Crystal	Case	Functional	Remark	Result
reaction Ir(MeCp)(cod)* → Ir(cyclo[CH2CH2CHCHCH2CHCHCH])(MeCp)* + H* on Ir(100)	cod: 1,5-cyclooctadiene	rev-vdW-DF2	-	C-H separation at the saddle point for the dissociating bond 1.46 Å; absolute value of the transition-state imaginary frequency, frozen slab 786 cm⁻¹; net atomic Bader charges summed over the adsorbate in the transition state 0.31 e; ZPVE correction to the forward barrier height -0.14 eV
the reaction CHNH2* → CNH2* + H* on Al-terminated NiAl(100)	-	rev-vdW-DF2	-	C-H separation at the saddle point for the dissociating bond 1.64 Å; absolute value of the transition-state imaginary frequency, frozen slab 840 cm⁻¹; net atomic Bader charges summed over the adsorbate in the transition state -1.49 e; ZPVE correction to the forward barrier height -0.20 eV
the reaction Mo((CH3)3CN)2Cl2* → Mo(CH3C(CH2)(CH3)N)((CH3)3CN)Cl2* + H* on Mo(110) precovered with 11.4 Si per nm²	1.75 nm² cell	rev-vdW-DF2	the surface itself rearranges	C-H separation at the saddle point for the dissociating bond 1.42 Å; absolute value of the transition-state imaginary frequency, frozen slab 1244 cm⁻¹; net atomic Bader charges summed over the adsorbate in the transition state -2.41 e; ZPVE correction to the forward barrier height -0.17 eV
reaction Rh(MeCp)(chd)* → Rh(cyclo[CH2CHCHCHCHCH])(MeCp)* + H* on Rh(211) precovered with 1.7 (MeCp) per nm²	1.78 nm² cell, chd: 1,3-cyclohexadiene	rev-vdW-DF2	the layer has a lower arrangement that the search missed; the barrier may be too high, as the path starts above the reactants' lowest state; the saddle has no imaginary mode on a rigid slab; DFT didn't follow the whole path	C-H separation at the saddle point for the dissociating bond 1.11 Å; net atomic Bader charges summed over the adsorbate in the transition state -0.26 e; ZPVE correction to the forward barrier height -0.07 eV
the reaction Ru(C2H5)Cp(CO)2* + O* → Ru(CH3CH)Cp(CO)2* + OH* on Ru(10-15) precovered with 5.9 O per nm²	1.69 nm² cell	rev-vdW-DF2	the layer rearranges into a higher form than its reference, and a lower one may exist; the search may have missed a lower arrangement of the layer	C-H separation at the saddle point for the dissociating bond 1.35 Å; forming H-O bond distance at the TS 1.34 Å; absolute value of the transition-state imaginary frequency, frozen slab 1421 cm⁻¹; net atomic Bader charges summed over the adsorbate in the transition state -1.47 e; ZPVE correction to the forward barrier height -0.18 eV
reaction Cu(hfac)(cod)* → Cu(cyclo[CCH2CH2CHCHCH2CH2CH])(hfac)* + H* on Al/Cu-terminated θ-CuAl2(101)	cod: 1,5-cyclooctadiene, hfac: hexafluoroacetylacetonate	rev-vdW-DF2	the surface itself rearranges; it probably has a faster way to split	C-H separation at the saddle point for the dissociating bond 1.62 Å; absolute value of the transition-state imaginary frequency, frozen slab 824 cm⁻¹; net atomic Bader charges summed over the adsorbate in the transition state -2.13 e; ZPVE correction to the forward barrier height -0.24 eV
CH2C(O)CHCHCHC* dissociation to CH2C(O)CCHCHC* + H* at the (111) surface of platinum	-	rev-vdW-DF2	-	C-H separation at the saddle point for the dissociating bond 1.62 Å; absolute value of the transition-state imaginary frequency, frozen slab 818 cm⁻¹; net atomic Bader charges summed over the adsorbate in the transition state -0.19 e; ZPVE correction to the forward barrier height -0.20 eV